Calculated properties

BaF₆ (I4₁/amd, no. 141) by r2SCAN+rVV10 → crystal density 3.54 g/cm³, cohesive energy of the solid 2.84 eV/atom
KBi₂CuS₄ (C2/m, no. 12) by r2SCAN+rVV10 → magnetization M 0.00 μB/atom
AsTeIO7 (Pc) by r2SCAN+D4 → crystal density 5.10 g/cm³
NiAs-type TiAs (P63/mmc) by anisotropic Eliashberg theory in PBEsol → Tc (aniso. Eliashberg) 0.2 K
NbOBr2F (Imm2), gap: HSE06, wavelength: 589, thickness: 500 by r2SCAN with independent particles and HSE06's gap → independent-particle electronic dielectric constant 4.56
Ca(SCN)₂ (C2/c, no. 15), gap: own, wavelength: 589, thickness: 500 by r2SCAN with independent particles and r2SCAN's gap, at 589 nm → real part of the refractive index at 589 nm (provided the direct gap exceeds the photon energy) 2.16, Δn at 589 nm (for hν < direct Eg) 0.660
La₅AcIn₂ (I4/mmm, no. 139) by PBEsol with the coupling to phonons → electronic heat capacity coefficient γel 76.04 mJ/(mol K²)
CaGa₄O₇ (C2/c, no. 15) by HSE06 → theoretical direct band gap 4.52 eV
K₂SiP₂ (Ibam, no. 72) by r2SCAN+rVV10 → pressure derivative of the average refractive index (dn/dP) 11.94 10⁻³ per GPa, maximum stress-optic constant C 28.5 per TPa, highest AO figure of merit for longitudinal acoustic waves 17.96 10⁻¹⁵ s³/kg, highest value of the Brillouin figure n⁷p²/(ρv) 976 10⁻⁹ m² s/kg
Tm2AlGe2 (P4/mbm) by PBEsol → direction-averaged CLTE (PBEsol, full QHA, T = 300 K) 15.9 10⁻⁶/K, PBEsol percentage of the other modes' thermal expansion cancelled at 300 K by phonons that stiffen on expansion 0.0 %, mismatch between the PBEsol mean linear thermal expansion coefficient at 300 K and 21 × 10⁻⁶ K⁻¹ 6.4 10⁻⁶/K
NbB₂ (R3̄m, no. 166) by PBEsol, Reuss's bound at 300 K → BR (300 K, PBEsol) 270 GPa
KBa (P3̄m1, no. 164) by r2SCAN → average volume per atom 71.7 Å3/atom
tetragonal Sr₂MgTeO₆ by r2SCAN → electron effective mass 0.45 m0
CsIn(CO₃)₂ (C2/c, no. 15) by r2SCAN → magnetization M 0.00 μB/atom
Na₃VOS₃ (Cmc2₁, no. 36), gap: HSE06, wavelength: 589, thickness: 500 by r2SCAN+rVV10 with independent particles and HSE06's gap, where absorption reaches 1 per μm (remark: by direct transitions alone, 0.10 eV above the indirect gap) → photon energy at which the absorption coefficient reaches 1 μm⁻¹ 2.96 eV
NaF (P4₂/mcm, no. 132) by r2SCAN → optical permittivity ε_opt 1.73; vs experimental value: NaF (phase not stated): electronic permittivity 1.74 (square of refractive index, labelled sodium D line)
Li₂Ge (P3̄m1, no. 164) by linear response in PBEsol → λ 0.49
Cs₃RbAgAu₃ (R3̄m, no. 166) by r2SCAN+rVV10 → theoretical electronic band gap 0.00 eV
Li₂Mg₂In₃P₅ (I4̄m2, no. 119) by r2SCAN, static, by perturbation theory → static powder d_eff 42.60 pm/V, max. static d_eff (all polarizations parallel) 58.21 pm/V
half-Heusler MgCuSb by r2SCAN → solar absorptivity of a planar surface 57 %, LSPR quality factor −ε′/ε″ (λ = 633 nm) 0.00, R(633 nm) 44 %, T_vis (daylight, 10 nm thick film) 24 %, reflectance difference between polarizations at 633 nm 0 points, second-largest principal plasma energy ħω_p as a fraction of the largest 1
LiRaBr3 (Pm-3m) by r2SCAN+rVV10 → crystal density 5.63 g/cm³, energy relative to the most stable decomposition products 38 meV atom⁻¹, cohesive energy of the solid 3.71 eV/atom
BeSc₂S₄ (Fd3̄m, no. 227), temperature: 300, grain: 50 by Boltzmann equation in PET-MAD, on a structure that the potential relaxed and DFT didn't → mean lattice thermal conductivity κL at 300 K (BTE, machine learning potential) 12.18 W/mK, largest eigenvalue of the κl tensor at 300 K (MLIP + BTE) 12.18 W/mK, lowest directional lattice thermal conductivity at 300 K from the Boltzmann transport equation with a machine-learning interatomic potential 12.18 W/mK, MLIP-based Boltzmann-transport lattice thermal conductivity anisotropy (highest/lowest direction) at 300 K 1.00, average lattice thermal conductivity without isotope scattering at 300 K from the Boltzmann transport equation with a machine-learned interatomic potential 12.30 W/mK, average fractional linewidth Γ/ω at T = 300 K from the phonon BTE with an ML potential 0.8 %
Tl2SiF6 (P-3m1) by r2SCAN+rVV10 → theoretical electronic band gap 5.53 eV
K₂BeGeSe₄ (I4̄2m, no. 121) by r2SCAN+rVV10 → magnetization M 0.00 μB/atom